Simulation summary

| crystal | space group | theory | result |
|---|---|---|---|
| NaAuIn2 | Cmcm, No. 63 | r²SCAN | width of the photon-energy range with indefinite permittivity 0.00 eV; chroma 2; lightness in CIE L*a*b* colour space 82; CIELAB a* 2; yellowness (b*) 0.00; lowest of the three principal plasma energies 3.76 eV |
| BaCd2Pb2 | I4/mmm, No. 139 | r²SCAN | width of the photon-energy range with indefinite permittivity 0.00 eV; chroma 2; lightness in CIE L*a*b* colour space 80; CIELAB a* -1; yellowness (b*) 1; lowest of the three principal plasma energies 3.58 eV |
| CaGaAl | P-6m2 | r²SCAN | width of the photon-energy range with indefinite permittivity 0.62 eV; chroma 20; lightness in CIE L*a*b* colour space 83; CIELAB a* -2; yellowness (b*) 20; lowest of the three principal plasma energies 4.04 eV |
| Nb5Se4 | I4/m, No. 87 | r²SCAN | width of the photon-energy range with indefinite permittivity 0.00 eV; chroma 2; lightness in CIE L*a*b* colour space 76; CIELAB a* 1; yellowness (b*) 2; lowest of the three principal plasma energies 2.77 eV |
| SrPtHg8 | P4/mmm, No. 123 | r²SCAN | width of the photon-energy range with indefinite permittivity 0.00 eV; chroma 7; lightness in CIE L*a*b* colour space 80; CIELAB a* 7; yellowness (b*) 1; lowest of the three principal plasma energies 5.14 eV |
| NaTi2NbS6 | P-31m | r2SCAN+rVV10 | width of the photon-energy range with indefinite permittivity 0.52 eV; chroma 27; lightness in CIE L*a*b* colour space 63; CIELAB a* 11; yellowness (b*) 25; lowest of the three principal plasma energies 0.65 eV |
| Sc2Sn7 | I-4m2 | r²SCAN | width of the photon-energy range with indefinite permittivity 0.00 eV; chroma 4; lightness in CIE L*a*b* colour space 87; CIELAB a* 0.00; yellowness (b*) 4; lowest of the three principal plasma energies 2.16 eV |
| ZnAl | P4/mmm | r²SCAN | width of the photon-energy range with indefinite permittivity 0.00 eV; chroma 8; lightness in CIE L*a*b* colour space 90; CIELAB a* -3; yellowness (b*) -7; lowest of the three principal plasma energies 12.06 eV |
| YAu9 | P4/m | r²SCAN | width of the photon-energy range with indefinite permittivity 0.00 eV; chroma 9; lightness in CIE L*a*b* colour space 82; CIELAB a* 3; yellowness (b*) 9; lowest of the three principal plasma energies 5.23 eV |
| Li5Hg2Bi | P4/mmm, No. 123 | r2SCAN+rVV10 | width of the photon-energy range with indefinite permittivity 0.00 eV; chroma 11; lightness in CIE L*a*b* colour space 79; CIELAB a* 3; yellowness (b*) 10; lowest of the three principal plasma energies 4.90 eV |
| Na3MgPd2Cd4 | P4/mbm, No. 127 | r²SCAN | width of the photon-energy range with indefinite permittivity 0.00 eV; chroma 7; lightness in CIE L*a*b* colour space 90; CIELAB a* 1; yellowness (b*) 6; lowest of the three principal plasma energies 4.10 eV |
| TlTe2 | P-3m1 | r2SCAN+rVV10 | width of the photon-energy range with indefinite permittivity 0.00 eV; chroma 1; lightness in CIE L*a*b* colour space 96; CIELAB a* -1; yellowness (b*) 1; lowest of the three principal plasma energies 7.08 eV |
| Bi2Sb | P-3m1, No. 164 | r²SCAN | width of the photon-energy range with indefinite permittivity 0.00 eV; chroma 0.00; lightness in CIE L*a*b* colour space 99; CIELAB a* 0.00; yellowness (b*) 0.00; lowest of the three principal plasma energies 10.77 eV |
| Ti2TaMo2S2 | I4/mmm, No. 139 | r²SCAN | width of the photon-energy range with indefinite permittivity 0.18 eV; chroma 3; lightness in CIE L*a*b* colour space 74; CIELAB a* 3; yellowness (b*) 0.00; lowest of the three principal plasma energies 1.54 eV |
| Ti4CCl4 | P-3m1, No. 164 | r²SCAN | width of the photon-energy range with indefinite permittivity 0.17 eV; chroma 3; lightness in CIE L*a*b* colour space 68; CIELAB a* 0.00; yellowness (b*) 3; lowest of the three principal plasma energies 0.01 eV |
| Li2RuO3 | C2/m | r²SCAN | width of the photon-energy range with indefinite permittivity 0.49 eV; chroma 15; lightness in CIE L*a*b* colour space 45; CIELAB a* -2; yellowness (b*) -15; fraction of incident solar radiation absorbed by a flat surface 74 % |
| dihafnium selenide | P63/mmc, No. 194 | r2SCAN+rVV10 | width of the photon-energy range with indefinite permittivity 0.00 eV; chroma 2; lightness in CIE L*a*b* colour space 73; CIELAB a* -1; yellowness (b*) 1; lowest of the three principal plasma energies 1.55 eV |
| ScAlB4 | Immm, No. 71 | r²SCAN | width of the photon-energy range with indefinite permittivity 0.00 eV; chroma 2; lightness in CIE L*a*b* colour space 70; CIELAB a* 0.00; yellowness (b*) -1; lowest of the three principal plasma energies 4.57 eV |
| KGa2Sn2 | I4/mmm, No. 139 | r²SCAN | width of the photon-energy range with indefinite permittivity 1.03 eV; chroma 10; lightness in CIE L*a*b* colour space 74; CIELAB a* 1; yellowness (b*) -10; lowest of the three principal plasma energies 2.30 eV |
| Y2InGe2 | P4/mbm, No. 127 | r²SCAN | width of the photon-energy range with indefinite permittivity 0.00 eV; chroma 6; lightness in CIE L*a*b* colour space 77; CIELAB a* 6; lowest of the three principal plasma energies 3.44 eV; LSPR quality factor −ε′/ε″ (λ = 250 nm) 0.57 |
| Sc3CSb | Pm-3m, No. 221 | r²SCAN | width of the photon-energy range with indefinite permittivity 0.00 eV; chroma 5; lightness in CIE L*a*b* colour space 65; CIELAB a* 1; yellowness (b*) 5; lowest of the three principal plasma energies 4.10 eV |
| Rh3Se8 | R-3, No. 148 | r²SCAN | width of the photon-energy range with indefinite permittivity 0.23 eV; chroma 4; lightness in CIE L*a*b* colour space 74; CIELAB a* -4; yellowness (b*) 1; lowest of the three principal plasma energies 1.07 eV |
| LuMgPd2 | P4/mmm, No. 123 | r²SCAN | width of the photon-energy range with indefinite permittivity 0.00 eV; chroma 13; lightness in CIE L*a*b* colour space 80; CIELAB a* 6; yellowness (b*) 11; lowest of the three principal plasma energies 4.42 eV |
| BaGaGe | P-6m2 | r²SCAN | width of the photon-energy range with indefinite permittivity 0.22 eV; chroma 11; lightness in CIE L*a*b* colour space 71; CIELAB a* -6; yellowness (b*) 9; lowest of the three principal plasma energies 2.32 eV |
| Ir2B | P63/mmc, No. 194 | r²SCAN | width of the photon-energy range with indefinite permittivity 0.00 eV; chroma 5; lightness in CIE L*a*b* colour space 82; CIELAB a* -4; yellowness (b*) 3; lowest of the three principal plasma energies 6.19 eV |
| ScRh4Ir | C2/m, No. 12 | r²SCAN | width of the photon-energy range with indefinite permittivity 0.00 eV; chroma 9; lightness in CIE L*a*b* colour space 89; CIELAB a* -2; yellowness (b*) 9; lowest of the three principal plasma energies 4.78 eV |
| Mg3Ag12Cd3Al2 | R-3m | r²SCAN | width of the photon-energy range with indefinite permittivity 0.00 eV; chroma 10; lightness in CIE L*a*b* colour space 79; CIELAB a* 9; yellowness (b*) -5; lowest of the three principal plasma energies 6.51 eV |
| Na5BaHg2 | P4/mmm, No. 123 | r2SCAN+rVV10 | width of the photon-energy range with indefinite permittivity 0.00 eV; chroma 5; lightness in CIE L*a*b* colour space 92; CIELAB a* 0.00; yellowness (b*) 5; lowest of the three principal plasma energies 3.82 eV |
| BaPt2Ga2 | I4/mmm, No. 139 | r²SCAN | width of the photon-energy range with indefinite permittivity 0.00 eV; chroma 11; lightness in CIE L*a*b* colour space 80; CIELAB a* 1; yellowness (b*) 11; lowest of the three principal plasma energies 3.56 eV |
| Bi2Te | P-3m1 | r²SCAN | width of the photon-energy range with indefinite permittivity 0.00 eV; chroma 3; lightness in CIE L*a*b* colour space 97; CIELAB a* 0.00; yellowness (b*) 3; lowest of the three principal plasma energies 10.04 eV |
| ScGa3Al2 | P4mm | r²SCAN | width of the photon-energy range with indefinite permittivity 0.00 eV; chroma 2; lightness in CIE L*a*b* colour space 90; CIELAB a* -1; yellowness (b*) -2; lowest of the three principal plasma energies 4.06 eV |
| NaPtB | Cmce, No. 64 | r²SCAN | width of the photon-energy range with indefinite permittivity 0.00 eV; chroma 14; lightness in CIE L*a*b* colour space 75; CIELAB a* -1; yellowness (b*) 14; lowest of the three principal plasma energies 2.07 eV |